formula, symmetry, functional, remark, E_form [eV per atom], experiment
PdAu6In2, "C2/m, monoclinic", SCAN, doubtful: it includes the strain energy of another functional's geometry, -0.21, -
HfSi3Se8, "C2/m, monoclinic", r²SCAN, -, -0.41, -
SnSe2, Fd-3m, rSCAN, -, -0.41, "SnSe2 (P-3m1): formation enthalpy -124.7 kJ/mol, or -0.4308 eV/atom (298 K)"
Pb4SO3, P-43m, HSE, doubtful: it includes the strain energy of another functional's geometry, -0.65, -